With HSE06, we obtain for the Ti-V-Zn compound Ti2VZn (#123) (remark: doubtful: it includes the strain energy of another functional's geometry) an energy of formation of -0.06 eV/atom. With PBEsol, we obtain for CsNaPdH2 (cesium sodium palladium hydride) (#107) an energy of formation of -0.18 eV/atom. Calculations on RuPd2NiGe2 (ruthenium palladium nickel germanide) (#115) with MS2 (remark: doubtful: it includes the strain energy of another functional's geometry) yield an energy of formation of -0.34 eV/atom. With WC, we obtain for the Mg-Sc-Ag compound Mg2ScAg (#99) (remark: doubtful: it includes the strain energy of another functional's geometry) an energy of formation of -0.16 eV/atom.